First-principles data

Compound; System; Method; Remark; Result
α-Al2O3; Li(i), charge state +1, free-carrier scattering neglected, defect concentration 1 × 10²⁰ cm⁻³, T = 300 K, RTA; r²SCAN + T-matrix and Boltzmann transport; "this method missed its lab check on dopants that give free carriers; the defect's scattering is probably a little low"; "frequency below which phonons carry 50% of the heat 4.7 THz; phonon MFP Λ at κ_cum/κL = 50% 60 nm"
clean (110) facet of Mo; "reaction MoCl5 → MoCl4* + Cl* at a full inhibitor layer of N,N-dimethylaniline (bound by PhNMe2 → C8H10N* + ½ H2; 2.0 per nm²), less one molecule per cell,, at a gas pressure of 10 Pa, in a 1.54 nm² simulation cell"; transition-state theory on optB88-vdW//r²SCAN+rVV10; "not checked against measurements; an upper limit; other bonds change too; with estimated vibrations"; "log10(r_net / s⁻¹) per site at 250 °C, competing reactions neglected 4.1; log10(r_net / s⁻¹) per site at 400 °C, competing reactions neglected 4.1; log10(r_net / s⁻¹) per site at 550 °C, competing reactions neglected 4.0"